At the PBEsol level, tetragonal NbZrN2 (P4/mmm, No. 123) shows a N(EF) of 0.411 states/eV per atom and an avg. Fermi velocity vF of 9.088 10⁵ m/s.
According to PBEsol, tetragonal FeZnO2 (P4/mmm, No. 123) has a N(EF) of 0.590 states/eV per atom, an avg. Fermi velocity vF of 2.174 10⁵ m/s, a near-EF spin polarization of -94.89 % and a highest spin moment of any atom of 3.395 Bohr magnetons.
According to PBE, orthorhombic AlAg (Pmmn, No. 59) has a N(EF) of 0.232 states/eV per atom.
At the r2SCAN level, rhombohedral ZnNiLa2S6 (R-3, No. 148) (pressurized to 1 GPa) shows a N(EF) of 0.340 states/eV per atom.